DFT results

α-cristobalite SiO2(101) with 4.9 single silanols per nm², band of the Si-O stretch of OH bonded to La and Si (mixed with the Si-O stretch of OH bonded to Si; one mode per cell) at the reacting site before the step La-O-H* + HfCl4 → La-O-HfCl3* + HCl (earlier: LaCp3 binds at O-H and loses Cp as CpH, then H2O replaces the grafted group's Cp with OH, releasing CpH (twice)), 1.6 nm² cell by PBEsol (remark: not checked against measurements; other bonds also changed, which the equation doesn't show) → infrared intensity (per cell, field normal to the surface) 7.1 km/mol